brucite Mg(OH)<sub>2</sub> in No. 164 | rev-vdW-DF2, Reuss's bound, as under hydrostatic pressure | bulk modulus: 44 GPa; vs lab value: bulk modulus = 41.5 GPa (brucite, 298 K)